Computed values

[GGA-PBE] rock salt barium monoselenide in Fm3̄m: calculated lowest direct bandgap = 2.204 eV; vs lab value: smallest direct gap = 3.66 eV (NaCl type, single crystal, 2 K, direct gap at X point)
[GGA-PBE] SiGeO4 in P-421m: calculated lowest direct bandgap = 2.631 eV
[HSE] Pb₄SSe₂Te in C2/m, -1% strain applied along the [010] axis: calculated electronic band gap = 0.77 eV
[EAM (force field)] Fe₃Pt₂Ni₃ in P4̄m2: volume per atom = 11.7 Å3/atom